First-principles data

- monoclinic Pt2Co3Rh (P2/m): WC calculated band-gap energy 0.0 eV
- triclinic Ga2Li2SeSTe2 (P1): DFT (PBEsol) longitudinal sound velocity vl (polycrystalline) 3.602 km/s, transverse wave speed cT in a polycrystalline solid 1.901 km/s, Debye temperature from elastic constants 216.3 K
- Ca2Au2AsP (P3m1), +5.4% shear strain between [0001] and [11-20]: CAM-B3LYP E(ε) − E(0) 5.123 meV atom⁻¹, tangential stress 1.359 GPa
- orthorhombic GaZn2LaGe (Imm2): HSE06 hybrid DFT average DOS within approximately ±0.2 eV of the Fermi level 0.218 states/eV per atom
- rhombohedral IrSm6O12 (R-3): SevenNet-0 (machine-learned potential) lowest zone-center optical phonon frequency (negative if imaginary) 81.96 cm^-1
- tetragonal In4V2Hf (I4/mmm): HSE03+SOC average DOS within approximately ±0.2 eV of the Fermi level 0.271 states/eV per atom
- monoclinic ScAg5F8 (C2/m): r2SCAN meta-GGA calculated direct band gap 1.313 eV
- hexagonal KGeAs (P63mc): HSEsol calculated band-gap energy 0.8 eV